[PBE+U] monoclinic perovskite bismuth manganese trioxide (C2/c, #15) (remark: the highest of several in any direction): LO(Γ) frequency = 581 cm⁻¹